First-principles data

interstitial O in amorphous In-Ga oxide (In:Ga = 1:1), mean over sites by HSE06 (relaxed in HSE06) + transition-state theory with r2SCAN prefactors (remark: a learned potential made the glass; not checked against measurements; it may sooner change its charge at some sites; a lower hop is often missed) -> log10 k_hop for the excess oxide ion by its lowest-barrier hop, k in s⁻¹, q = -2, 100 °C 1.7, log10 k_hop for the excess oxide ion by its lowest-barrier hop, k in s⁻¹, q = -2, 250 °C 5.0, log10 k_hop for the excess oxide ion by its lowest-barrier hop, k in s⁻¹, q = -2, 400 °C 6.9
single hydrogen atom at an oxygen vacancy site in amorphous In-Sn-Zn oxide, cation ratio In:Sn:Zn = 4:1:1, mean of the values at the individual sites by HISS + transition-state theory with r2SCAN prefactors (remark: a learned potential made the glass; not checked against measurements; in r2SCAN it would probably ionise first at some sites) -> order of magnitude (log10) of the per-second rate of the lowest-barrier hop from H on metal to hydroxyl at 100 °C, charge +1 -1.5, order of magnitude (log10) of the per-second rate of the lowest-barrier hop from H on metal to hydroxyl at 250 °C, charge +1 2.7, order of magnitude (log10) of the per-second rate of the lowest-barrier hop from H on metal to hydroxyl at 400 °C, charge +1 5.1
chlorine-on-oxygen substitutional defect in amorphous indium-gallium-zinc oxide (In:Ga:Zn molar ratio of 1:2:1), mean of the values at the individual sites by HISS + transition-state theory with r2SCAN prefactors (remark: a learned potential made the glass; not checked against measurements; a lower hop is often missed; one hop doesn't show how mobile it is) -> log10 Γ for the lowest-barrier hop of Cl to another site, Γ in s⁻¹, q = +1, 100 °C -17.7, log10 Γ for the lowest-barrier hop of Cl to another site, Γ in s⁻¹, q = +1, 250 °C -9.0, log10 Γ for the lowest-barrier hop of Cl to another site, Γ in s⁻¹, q = +1, 400 °C -4.2
interstitial fluorine in amorphous indium gallium zinc oxide (In:Ga:Zn = 3:1:1), mean of the values at the individual sites by HSE06 (relaxed in HSE06) + transition-state theory with r2SCAN prefactors (remark: a learned potential made the glass; not checked against measurements; a lower hop is often missed; one hop doesn't show how mobile it is) -> log10 Γ for the lowest-barrier hop of F to another site, Γ in s⁻¹, q = -1, 100 °C 1.1, log10 Γ for the lowest-barrier hop of F to another site, Γ in s⁻¹, q = -1, 250 °C 4.5, log10 Γ for the lowest-barrier hop of F to another site, Γ in s⁻¹, q = -1, 400 °C 6.4
O interstitial in amorphous Ga-Zn-O (Ga:Zn = 1:1), mean of the values at the individual sites by HSE06 (relaxed in HSE06) + transition-state theory with r2SCAN prefactors (remark: a learned potential made the glass; not checked against measurements; it may sooner change its charge at most sites; a lower hop is often missed) -> log10 of the per-second rate at which the O–O bond moves to another pair of O by its lowest-barrier path, charge state 0, at 100 °C -5.7, log10 of the per-second rate at which the O–O bond moves to another pair of O by its lowest-barrier path, charge state 0, at 250 °C -0.3, log10 of the per-second rate at which the O–O bond moves to another pair of O by its lowest-barrier path, charge state 0, at 400 °C 2.7
missing oxygen atom in amorphous In-Sn-Zn oxide with In, Sn and Zn in the atomic ratio 1:1:1, mean of the values at the individual sites by r2SCAN + transition-state theory (remark: a learned potential made the glass; not checked against measurements) -> log10 of the vacancy hop rate (s⁻¹), lowest-barrier hop, charge state +2, 100 °C 5.3, log10 of the vacancy hop rate (s⁻¹), lowest-barrier hop, charge state +2, 250 °C 7.5, log10 of the vacancy hop rate (s⁻¹), lowest-barrier hop, charge state +2, 400 °C 8.7
interstitial oxygen in amorphous indium gallium zinc oxide (In:Ga:Zn = 1:1:4), mean of the values at the individual sites by HISS + transition-state theory with r2SCAN prefactors (remark: a learned potential made the glass; not checked against measurements; it may sooner change its charge at most sites; a lower hop is often missed) -> log10 of the per-second rate at which the O–O bond moves to another pair of O by its lowest-barrier path, charge state 0, at 100 °C -10.0, log10 of the per-second rate at which the O–O bond moves to another pair of O by its lowest-barrier path, charge state 0, at 250 °C -3.4, log10 of the per-second rate at which the O–O bond moves to another pair of O by its lowest-barrier path, charge state 0, at 400 °C 0.4